Task: estimate the N12 result for cubic InNi7O12 (space group Im-3).
Answer: density of states N(E) averaged over approximately E_F ± 0.4 eV 0.683 states/eV per atom and maximum atom-resolved spin moment 0.019 μB

Q: What does SG4 give for tetragonal Pd4Cu5 (space group I4/mmm)?
A: The mean atomic volume is 12.9 Å³/atom.

Q: What does r2SCAN give for trigonal SrFeRuO6 (space group P-31m)?
A: The ρ is 4.787 g/cc, the mean nearest-neighbour (NN) spacing is 1.958 Å, the length of lattice vector a is 5.086 Å and the unit-cell parameter c is 10.55 Å.

Q: What does r2SCAN give for Ga2Al4P5As (space group Cm) (+2% biaxial strain in the (001) plane)?
A: The average electron effective mass is 0.37 m_e.